First-principles data

pyrite-type GeN2 (Pa-3) (at 10 GPa) was studied in PBEsol, where its static dielectric constant equals 15.
AgAuBa2O4 (C2/m) was studied in r2SCAN+D4 (remark: doubtful), where its static dielectric constant equals 17.
Ba4PbSe4Te (I4/m) (using the Sr4PbTeSe4 cell parameters) was studied in PBEsol, where its static dielectric constant equals 18.
Within PBEsol, AlGaSe5 (I-4) (at 0.5 GPa) is found to have a static dielectric constant of 21.